| Crystal | Space group | Theory | Result |
|---|---|---|---|
| Na2RhO2F | P-3m1 | r2SCAN meta-GGA | 4d-projected electron count per Rh site in the occupied bands 7.4; Rh 4d-band center vs. VBM (occupied states) -2.34 eV; 2p-projected electron count per O site in the occupied bands 5.0; O 2p-band center vs. VBM (occupied states) -4.34 eV; 2p-projected electron count per F site in the occupied bands 5.8; F 2p-band center vs. VBM (occupied states) -4.92 eV |
| C7H5N3O2 | P-1 | r²SCAN+rVV10 | 2p-projected electron count per N site in the occupied bands 3.0; N 2p-band center vs. VBM (occupied states) -5.78 eV |
| TbCd2 | P6/mmm | r2SCAN meta-GGA | 5d-projected electron count per Tb site in the occupied bands 2.6; occupied Tb 5d band center relative to the Fermi level -1.72 eV; 4d-projected electron count per Cd site in the occupied bands 9.9; occupied Cd 4d band center relative to the Fermi level -9.03 eV |
| K2ZrTe3O12 | R-3m | r2SCAN meta-GGA | 3p-projected electron count per K site in the occupied bands 6.0; K 3p-band center vs. VBM (occupied states) -11.70 eV; 4d-projected electron count per Zr site in the occupied bands 1.8; Zr 4d-band center vs. VBM (occupied states) -3.05 eV; 5s-projected electron count per Te site in the occupied bands 0.6; Te 5s-band center vs. VBM (occupied states) -9.65 eV |
| Ba4TiSn3Si12O36 | P312 | r2SCAN meta-GGA | 5p-projected electron count per Sn site in the occupied bands 0.9; Sn 5p-band center vs. VBM (occupied states) -4.43 eV; 3p-projected electron count per Si site in the occupied bands 0.9; Si 3p-band center vs. VBM (occupied states) -4.39 eV; 2p-projected electron count per O site in the occupied bands 5.2; O 2p-band center vs. VBM (occupied states) -2.62 eV |
| MnGa4Al | I4/mcm | r2SCAN meta-GGA | 3p-projected electron count per Al site in the occupied bands 2.1; occupied Al 3p band center relative to the Fermi level -4.27 eV |
| ScCoAl2 | Cmcm | r2SCAN meta-GGA | 3d-projected electron count per Sc site in the occupied bands 1.8; occupied Sc 3d band center relative to the Fermi level -1.90 eV; 3d-projected electron count per Co site in the occupied bands 8.1; occupied Co 3d band center relative to the Fermi level -1.49 eV; 3p-projected electron count per Al site in the occupied bands 2.4; occupied Al 3p band center relative to the Fermi level -3.03 eV |
| Hf4PdN2 | Cmcm | r2SCAN meta-GGA | 5d-projected electron count per Hf site in the occupied bands 2.7; occupied Hf 5d band center relative to the Fermi level -2.84 eV; 4d-projected electron count per Pd site in the occupied bands 9.1; occupied Pd 4d band center relative to the Fermi level -4.21 eV; 2p-projected electron count per N site in the occupied bands 4.1; occupied N 2p band center relative to the Fermi level -5.28 eV |
| K3TaBr8 | P63mc | r²SCAN+rVV10 | 3p-projected electron count per K site in the occupied bands 6.0; K 3p-band center vs. VBM (occupied states) -12.76 eV; 5d-projected electron count per Ta site in the occupied bands 3.4; 4p-projected electron count per Br site in the occupied bands 5.4; Br 4p-band center vs. VBM (occupied states) -2.18 eV |
| RbCuThSe3 | Cmcm | r²SCAN+rVV10 | 4p-projected electron count per Rb site in the occupied bands 6.0; Rb 4p-band center vs. VBM (occupied states) -10.65 eV; 3d-projected electron count per Cu site in the occupied bands 9.8; Cu 3d-band center vs. VBM (occupied states) -1.55 eV; 6d-projected electron count per Th site in the occupied bands 2.4; 5f-projected electron count per Th site in the occupied bands 0.7 |
| Pt5Ag2ZnB2 | P4/mbm | r2SCAN meta-GGA | 2p-projected electron count per B site in the occupied bands 2.5; occupied B 2p band center relative to the Fermi level -5.60 eV |
| Na2PdTeO6 | P-31c | r2SCAN meta-GGA | 2p-projected electron count per O site in the occupied bands 5.0; O 2p-band center vs. VBM (occupied states) -2.65 eV |
| ZnNiTe | R3m | r²SCAN+rVV10 | 5p-projected electron count per Te site in the occupied bands 4.5; occupied Te 5p band center relative to the Fermi level -3.13 eV |
| Ba2In2Bi2Sb | C2/m | r²SCAN+rVV10 | 5p-projected electron count per Ba site in the occupied bands 6.0; occupied Ba 5p band center relative to the Fermi level -13.95 eV; 5s-projected electron count per In site in the occupied bands 1.3; occupied In 5s band center relative to the Fermi level -5.04 eV; 5p-projected electron count per In site in the occupied bands 1.9; 6s-projected electron count per Bi site in the occupied bands 1.8 |
| Rb2CaGeI6 | Fm-3m | r²SCAN+rVV10 | 4p-projected electron count per Rb site in the occupied bands 6.0; Rb 4p-band center vs. VBM (occupied states) -10.42 eV; 4s-projected electron count per Ge site in the occupied bands 2.0; Ge 4s-band center vs. VBM (occupied states) -6.00 eV; 4p-projected electron count per Ge site in the occupied bands 1.8; 5p-projected electron count per I site in the occupied bands 5.5 |
| Ba2Rh3Ge | R-3m | r2SCAN meta-GGA | 5p-projected electron count per Ba site in the occupied bands 5.9; occupied Ba 5p band center relative to the Fermi level -13.21 eV; 4d-projected electron count per Rh site in the occupied bands 8.6; occupied Rh 4d band center relative to the Fermi level -1.86 eV; 4s-projected electron count per Ge site in the occupied bands 1.5; occupied Ge 4s band center relative to the Fermi level -8.81 eV |
| CsRe3S4Br2 | P21/c | r²SCAN+rVV10 | 4p-projected electron count per Br site in the occupied bands 5.5; Br 4p-band center vs. VBM (occupied states) -1.90 eV |
| PdC10N2H8I2Cl2 | P-1 | r²SCAN+rVV10 | 2p-projected electron count per C site in the occupied bands 2.8; C 2p-band center vs. VBM (occupied states) -5.60 eV; 5p-projected electron count per I site in the occupied bands 4.9; I 5p-band center vs. VBM (occupied states) -1.94 eV; 3p-projected electron count per Cl site in the occupied bands 5.5; Cl 3p-band center vs. VBM (occupied states) -2.11 eV |
| LaNi2Zn3 | P6/mmm | r2SCAN meta-GGA | 3d-projected electron count per Zn site in the occupied bands 10; occupied Zn 3d band center relative to the Fermi level -7.42 eV |
| Tl5GaI6 | C2/m | r²SCAN+rVV10 | 5p-projected electron count per I site in the occupied bands 5.2; I 5p-band center vs. VBM (occupied states) -1.94 eV |
| Y2Bi2O7 | P2_1 | r2SCAN meta-GGA | 2p-projected electron count per O site in the occupied bands 5.0; O 2p-band center vs. VBM (occupied states) -2.29 eV |
| SrNi2S4 | P2_1/m | r2SCAN meta-GGA | 3d-projected electron count per Ni site in the occupied bands 8.7; Ni 3d-band center vs. VBM (occupied states) -1.40 eV; 3p-projected electron count per S site in the occupied bands 4.7; S 3p-band center vs. VBM (occupied states) -3.61 eV |
| MgNiIn | P2_1/m | r2SCAN meta-GGA | 3d-projected electron count per Ni site in the occupied bands 9.0; occupied Ni 3d band center relative to the Fermi level -1.63 eV; 5s-projected electron count per In site in the occupied bands 1.3; occupied In 5s band center relative to the Fermi level -5.78 eV; 5p-projected electron count per In site in the occupied bands 2.6; occupied In 5p band center relative to the Fermi level -2.85 eV |
| La6Ge3TeSe2 | C2/m | r²SCAN+rVV10 | 5d-projected electron count per La site in the occupied bands 2.0; 4f-projected electron count per La site in the occupied bands 0.1; occupied La 4f band center relative to the Fermi level -1.27 eV; 4s-projected electron count per Ge site in the occupied bands 1.4; occupied Ge 4s band center relative to the Fermi level -7.07 eV; 4p-projected electron count per Ge site in the occupied bands 3.1 |
| Cs2NpCl4F2 | I4/mmm | r²SCAN+U | 3p-projected electron count per Cl site in the occupied bands 5.5; Cl 3p-band center vs. VBM (occupied states) -1.74 eV; 2p-projected electron count per F site in the occupied bands 5.4; F 2p-band center vs. VBM (occupied states) -3.67 eV |
| ScCu6Ga6 | Immm | r2SCAN meta-GGA | 4p-projected electron count per Ga site in the occupied bands 2.5; occupied Ga 4p band center relative to the Fermi level -3.96 eV |
| Sr3SnN | Pm-3m | r²SCAN+rVV10 | 5s-projected electron count per Sn site in the occupied bands 1.7; occupied Sn 5s band center relative to the Fermi level -6.19 eV; 5p-projected electron count per Sn site in the occupied bands 4.0; occupied Sn 5p band center relative to the Fermi level -0.62 eV; 2p-projected electron count per N site in the occupied bands 4.8; occupied N 2p band center relative to the Fermi level -0.88 eV |
| LaRh3PtB | P6/mmm | r2SCAN meta-GGA | 5d-projected electron count per Pt site in the occupied bands 8.9; occupied Pt 5d band center relative to the Fermi level -2.90 eV; 2p-projected electron count per B site in the occupied bands 2.3; occupied B 2p band center relative to the Fermi level -4.27 eV |
| Pt9SnSb2 | P2/m | r2SCAN meta-GGA | 5d-projected electron count per Pt site in the occupied bands 9.1; occupied Pt 5d band center relative to the Fermi level -3.56 eV; 5s-projected electron count per Sn site in the occupied bands 1.4; occupied Sn 5s band center relative to the Fermi level -8.59 eV; 5p-projected electron count per Sn site in the occupied bands 2.5; occupied Sn 5p band center relative to the Fermi level -5.67 eV |
| AcSb3S6 | P21/m | r²SCAN+rVV10 | 3p-projected electron count per S site in the occupied bands 4.6; S 3p-band center vs. VBM (occupied states) -2.48 eV |
| BaPd4F12 | Im-3m | r2SCAN meta-GGA | 5p-projected electron count per Ba site in the occupied bands 5.9; occupied Ba 5p band center relative to the Fermi level -10.72 eV; 4d-projected electron count per Pd site in the occupied bands 8.1; occupied Pd 4d band center relative to the Fermi level -2.39 eV; 2p-projected electron count per F site in the occupied bands 5.6; occupied F 2p band center relative to the Fermi level -4.11 eV |
| Zr4ZnGa3 | Pmm2 | r2SCAN meta-GGA | 4d-projected electron count per Zr site in the occupied bands 3.0; occupied Zr 4d band center relative to the Fermi level -1.40 eV; 3d-projected electron count per Zn site in the occupied bands 9.9; occupied Zn 3d band center relative to the Fermi level -7.06 eV; 4s-projected electron count per Ga site in the occupied bands 1.1; occupied Ga 4s band center relative to the Fermi level -6.53 eV |